Relaxed structures from a DFT study of these cases:
- the reaction Sc* + F* + CH3SH(g) → Sc(SCH3)* + HF(g) at a top Sc atom (originally bonded to 5 F) on ScF3(100) at its fivefold site
- the reaction Sc(SCH3)* + 2 F* → Sc vacancy + ScF2(SCH3)(g) at a top Sc atom (originally bonded to 5 F) on ScF3(100) at its fivefold site
- the reaction Sc* + 3 F* → Sc vacancy + ScF3(g) at a top Sc atom (originally bonded to 5 F) on ScF3(100) at its fivefold site
- the reaction Sc* + 3 F* + CH3SH(g) → Sc vacancy + ScF2(SCH3)(g) + HF(g) at a top Sc atom (originally bonded to 5 F) on ScF3(100) at its fivefold site
- the etch reaction ScF3(s) + CH3SH(g) → ScF2(SCH3)(g) + HF(g) of bulk ScF3 (Pm-3m)
- a top Sc atom (originally bonded to 5 F) carrying 1 SCH3 (the surface has 1 F fewer) on ScF3(100) at its fivefold site

They can include metastable forms and reference structures, such as a clean host or a free molecule. Learned potentials proposed many of the starting structures, and made any amorphous part.

A slab (1 C, 89 F, 3 H, 1 S and 30 Sc atoms), relaxed in r2SCAN+rVV10 with the first 35 atoms held:
124
Lattice="12.7155 0 0 0 12.7155 0 0 0 32.5" pbc="T T F"
F 8.837 1.39 6.002
F 1.21 3.934 6.002
F 6.298 6.477 6
F 11.379 9.02 6.001
F 3.749 11.561 6.002
Sc 8.912 1.263 7.825
Sc 1.282 3.806 7.824
Sc 6.368 6.349 7.822
Sc 11.455 8.892 7.823
Sc 3.825 11.435 7.824
F 10.866 0.598 7.906
F 0.639 1.844 7.917
F 3.237 3.141 7.907
F 5.725 4.387 7.915
F 8.323 5.684 7.906
F 10.812 6.931 7.918
F 0.694 8.227 7.903
F 3.183 9.474 7.919
F 5.78 10.771 7.904
F 8.268 12.017 7.918
F 4.487 0.663 8.087
F 6.963 1.904 8.101
F 9.573 3.205 8.089
F 12.049 4.447 8.099
F 1.943 5.748 8.091
F 4.419 6.989 8.096
F 7.029 8.292 8.088
F 9.506 9.533 8.1
F 12.117 10.835 8.087
F 1.877 12.076 8.102
Sc 0.005 0.001 8.293
Sc 5.091 2.544 8.293
Sc 10.177 5.087 8.293
Sc 2.548 7.63 8.292
Sc 7.634 10.173 8.293
F 8.951 1.147 9.994
F 1.323 3.701 9.974
F 6.413 6.199 9.974
F 11.534 8.765 9.973
F 3.906 11.321 9.981
F 12.667 0.122 10.207
F 5.043 2.697 10.208
F 10.112 5.258 10.206
F 2.463 7.768 10.21
F 7.531 10.366 10.195
F 6.97 8.283 11.836
F 9.521 3.198 11.914
Sc 1.272 3.804 11.928
Sc 6.367 6.363 11.925
Sc 11.45 8.879 11.924
F 9.53 9.508 11.936
Sc 3.832 11.442 11.934
F 4.44 0.649 11.997
Sc 8.911 1.264 11.975
F 12.068 4.423 12.017
F 1.884 5.733 12.015
F 4.438 6.963 12
F 12.078 10.796 12.007
F 1.911 12.048 11.997
F 6.977 1.875 12.05
F 10.828 0.632 12.18
F 0.669 1.892 12.205
F 3.182 3.206 12.152
F 8.267 5.754 12.217
F 10.841 6.976 12.217
F 0.639 8.28 12.242
F 3.216 9.532 12.202
Sc 7.639 10.156 12.22
F 8.305 12.051 12.206
Sc 5.092 2.549 12.268
F 5.756 4.462 12.25
Sc 10.167 5.065 12.268
Sc 2.55 7.624 12.27
F 5.737 10.825 12.254
Sc 0.01 12.697 12.265
F 8.95 1.524 13.987
F 1.224 3.923 13.999
F 6.332 6.655 13.998
F 11.293 9.021 13.995
F 3.76 11.59 14.009
F 7.662 9.671 14.145
F 5.02 2.474 14.219
F 10.193 4.918 14.226
F 2.635 7.525 14.228
F 0.085 12.549 14.219
F 8.096 12.02 15.05
Sc 8.806 1.061 15.93
Sc 1.247 3.8 15.914
Sc 6.381 6.479 15.914
Sc 11.407 8.827 15.898
Sc 3.805 11.485 15.923
F 10.717 0.447 16.045
F 0.57 8.214 16.05
F 6.965 1.826 16.101
F 0.616 1.912 16.1
F 5.732 4.587 16.05
F 8.21 5.749 16.125
F 10.772 6.967 16.128
F 3.208 9.592 16.134
Sc 7.684 10.329 16.084
F 3.107 3.174 16.191
F 5.707 10.828 16.15
F 4.423 0.61 16.317
Sc 5.098 2.602 16.346
F 9.482 2.971 16.316
F 12.102 4.388 16.283
F 1.897 5.658 16.263
F 4.52 7.045 16.317
F 9.557 9.549 16.314
F 12.078 10.665 16.302
F 1.945 12.041 16.29
Sc 12.681 12.667 16.343
Sc 10.11 4.937 16.365
Sc 2.536 7.63 16.359
F 7.019 8.346 16.435
S 8.159 12.089 17.916
F 12.604 0.074 18.174
F 5.141 2.758 18.169
F 10.073 5.13 18.185
F 2.417 7.764 18.182
H 10.442 11.281 18.208
C 9.642 11.607 18.866
H 9.985 12.468 19.434
H 9.369 10.809 19.553

A slab (1 C, 89 F, 3 H, 1 S and 30 Sc atoms), relaxed in r2SCAN+rVV10 with the first 35 atoms held:
124
Lattice="12.7155 0 0 0 12.7155 0 0 0 32.5" pbc="T T F"
F 8.837 1.39 6.002
F 1.21 3.934 6.002
F 6.298 6.477 6
F 11.379 9.02 6.001
F 3.749 11.561 6.002
Sc 8.912 1.263 7.825
Sc 1.282 3.806 7.824
Sc 6.368 6.349 7.822
Sc 11.455 8.892 7.823
Sc 3.825 11.435 7.824
F 10.866 0.598 7.906
F 0.639 1.844 7.917
F 3.237 3.141 7.907
F 5.725 4.387 7.915
F 8.323 5.684 7.906
F 10.812 6.931 7.918
F 0.694 8.227 7.903
F 3.183 9.474 7.919
F 5.78 10.771 7.904
F 8.268 12.017 7.918
F 4.487 0.663 8.087
F 6.963 1.904 8.101
F 9.573 3.205 8.089
F 12.049 4.447 8.099
F 1.943 5.748 8.091
F 4.419 6.989 8.096
F 7.029 8.292 8.088
F 9.506 9.533 8.1
F 12.117 10.835 8.087
F 1.877 12.076 8.102
Sc 0.005 0.001 8.293
Sc 5.091 2.544 8.293
Sc 10.177 5.087 8.293
Sc 2.548 7.63 8.292
Sc 7.634 10.173 8.293
F 8.963 1.124 9.988
F 1.311 3.687 9.975
F 6.439 6.234 9.971
F 11.505 8.787 9.98
F 3.892 11.316 9.972
F 12.643 0.208 10.199
F 5.031 2.676 10.206
F 10.109 5.212 10.208
F 2.482 7.761 10.206
F 7.573 10.322 10.212
F 12.076 10.832 11.847
Sc 8.918 1.276 11.945
F 9.531 3.196 11.887
Sc 1.277 3.791 11.928
Sc 6.365 6.353 11.921
Sc 3.817 11.427 11.924
F 4.444 0.635 12.009
F 6.987 1.879 12.018
F 1.896 5.711 11.986
F 4.446 6.96 11.987
F 6.973 8.276 12.005
Sc 11.454 8.905 11.955
F 9.517 9.502 12.036
F 1.905 12.058 11.956
F 12.073 4.428 12.077
F 10.844 6.972 12.117
F 10.814 0.648 12.246
F 0.658 1.892 12.223
F 3.187 3.185 12.162
F 5.759 4.442 12.197
F 8.276 5.752 12.22
F 0.644 8.259 12.208
F 3.206 9.518 12.21
F 5.724 10.826 12.189
Sc 5.094 2.532 12.26
Sc 10.173 5.079 12.253
Sc 2.544 7.607 12.264
Sc 7.635 10.174 12.278
F 8.295 12.088 12.263
Sc 0.005 12.689 12.251
F 8.861 1.556 14.011
F 1.271 3.898 13.998
F 6.302 6.473 13.996
F 11.49 9.286 13.961
F 3.726 11.561 13.996
F 5.092 2.445 14.22
F 10.055 4.639 14.212
F 2.636 7.426 14.212
F 7.599 10.074 14.236
F 0.13 12.488 14.197
F 10.677 7.032 14.783
Sc 11.349 8.682 15.849
F 10.76 0.54 15.88
Sc 8.897 1.229 15.918
Sc 1.235 3.736 15.905
Sc 6.328 6.352 15.904
Sc 3.77 11.391 15.909
Sc 10.296 5.498 16.048
F 0.535 8.053 15.98
F 0.55 1.89 16.114
F 3.101 3.093 16.149
F 5.811 4.442 16.114
F 12.133 4.615 16.088
F 3.161 9.502 16.058
F 7.01 1.824 16.191
F 8.291 5.891 16.191
F 9.496 9.367 16.164
F 5.639 10.785 16.184
F 8.273 12.088 16.173
F 4.405 0.537 16.277
Sc 5.068 2.486 16.344
F 1.936 5.552 16.334
F 4.469 6.879 16.292
Sc 2.491 7.548 16.341
F 6.874 8.206 16.301
F 12.02 10.567 16.303
F 1.922 11.984 16.334
Sc 12.644 12.544 16.324
Sc 7.606 10.136 16.379
F 10.875 7.07 17.171
S 9.684 3.239 17.318
H 7.421 3.972 17.866
F 12.481 0.051 18.132
F 5.111 2.643 18.174
F 2.421 7.744 18.16
F 7.615 10.213 18.209
C 8.277 3.61 18.426
H 7.99 2.707 18.96
H 8.601 4.355 19.149

A slab (1 C, 89 F, 3 H, 1 S and 30 Sc atoms), relaxed in r2SCAN+rVV10 with the first 35 atoms held:
124
Lattice="12.7155 0 0 0 12.7155 0 0 0 32.5" pbc="T T F"
F 8.837 1.39 6.002
F 1.21 3.934 6.002
F 6.298 6.477 6
F 11.379 9.02 6.001
F 3.749 11.561 6.002
Sc 8.912 1.263 7.825
Sc 1.282 3.806 7.824
Sc 6.368 6.349 7.822
Sc 11.455 8.892 7.823
Sc 3.825 11.435 7.824
F 10.866 0.598 7.906
F 0.639 1.844 7.917
F 3.237 3.141 7.907
F 5.725 4.387 7.915
F 8.323 5.684 7.906
F 10.812 6.931 7.918
F 0.694 8.227 7.903
F 3.183 9.474 7.919
F 5.78 10.771 7.904
F 8.268 12.017 7.918
F 4.487 0.663 8.087
F 6.963 1.904 8.101
F 9.573 3.205 8.089
F 12.049 4.447 8.099
F 1.943 5.748 8.091
F 4.419 6.989 8.096
F 7.029 8.292 8.088
F 9.506 9.533 8.1
F 12.117 10.835 8.087
F 1.877 12.076 8.102
Sc 0.005 0.001 8.293
Sc 5.091 2.544 8.293
Sc 10.177 5.087 8.293
Sc 2.548 7.63 8.292
Sc 7.634 10.173 8.293
F 9.008 1.236 9.986
F 1.347 3.699 9.976
F 6.445 6.305 9.983
F 11.497 8.805 9.97
F 3.919 11.352 9.978
F 12.63 0.145 10.208
F 4.966 2.559 10.201
F 10.092 5.165 10.215
F 2.481 7.768 10.204
F 7.533 10.229 10.212
Sc 8.911 1.258 11.946
Sc 1.285 3.821 11.928
F 5.725 4.431 11.933
Sc 11.458 8.9 11.922
Sc 3.83 11.452 11.929
F 7.003 1.914 12.021
F 12.085 4.453 11.98
F 1.935 5.734 12.004
Sc 6.37 6.346 11.96
F 4.465 7.036 12.026
F 12.089 10.819 12.005
F 1.921 12.102 11.958
F 8.277 12.068 11.965
F 4.486 0.638 12.096
F 7.027 8.269 12.068
F 9.536 9.53 12.065
F 0.643 1.922 12.211
F 3.174 3.172 12.211
F 9.548 3.169 12.16
F 8.286 5.733 12.218
F 10.828 7.001 12.162
F 0.638 8.27 12.169
F 3.176 9.562 12.174
F 5.72 10.79 12.244
Sc 0.018 0.003 12.266
F 10.817 0.636 12.251
Sc 5.101 2.561 12.258
Sc 10.188 5.086 12.283
Sc 2.56 7.64 12.264
Sc 7.638 10.18 12.262
F 8.732 1.138 14.019
F 1.201 3.989 13.996
F 6.176 6.044 13.972
F 11.422 9.011 13.995
F 3.73 11.562 14.002
F 5.169 2.651 14.219
F 10.334 5.053 14.24
F 2.559 7.593 14.218
F 7.826 10.599 14.223
F 0.169 12.559 14.215
F 6.887 8.322 14.784
F 10.815 0.689 15.893
Sc 8.925 1.325 15.936
Sc 1.281 3.889 15.911
Sc 6.431 6.6 15.857
Sc 11.452 8.94 15.907
Sc 3.827 11.544 15.911
F 8.316 5.925 15.992
F 0.695 1.988 16.082
F 0.618 8.381 16.129
F 9.472 9.333 16.111
F 3.16 9.683 16.141
Sc 7.486 9.782 16.056
F 4.534 0.669 16.15
F 7.07 2.001 16.187
F 9.557 3.169 16.232
F 3.166 3.288 16.161
F 1.907 5.746 16.249
F 10.948 7.056 16.242
F 4.538 7.161 16.165
F 5.657 10.697 16.2
Sc 0.006 0.052 16.336
Sc 5.15 2.736 16.344
F 5.814 4.689 16.315
F 11.978 10.81 16.298
F 1.99 12.143 16.349
F 12.148 4.457 16.351
Sc 10.184 5.142 16.377
Sc 2.574 7.709 16.354
F 7.001 8.172 17.176
S 8.347 11.954 17.326
H 6.145 0.152 17.863
F 12.555 0.212 18.151
F 5.097 2.539 18.169
F 10.002 5.173 18.198
F 2.539 7.773 18.185
C 6.985 12.479 18.43
H 6.68 11.623 19.028
H 7.352 0.541 19.096

A molecule (1 C, 2 F, 3 H, 1 S and 1 Sc atoms), relaxed in r2SCAN+rVV10:
8
pbc="F F F"
Sc 1.351 0.708 -0.922
F 2.099 0.882 0.755
F 2.226 1.263 -2.441
S -0.816 -0.261 -1.108
C -1.153 -0.593 0.663
H -2.053 -0.054 0.951
H -1.32 -1.661 0.79
H -0.333 -0.284 1.312
